First-principles data

vitreous Si₂N₂O, reaction Si-N + HBr → Si-Br + H-N of one molecule with one Si-N bond, reaction at one 1.87 Å bond selected for a low product state, where the attacked Si has 1 O and 3 N ligands and the departing N binds 3 Si at 89° and 153° to that bond
functional: transition-state theory on r2SCAN+rVV10
remark: not checked against measurements; a learned potential made the glass; may be several orders of magnitude too high; no tunnelling or back reaction
log10 of the rate constant in s⁻¹ (once the molecule is beside the bond, 25 °C): -8.3
log10 of the rate per bond in s⁻¹ (in equilibrium with the gas at 1 bar, 25 °C): -24.4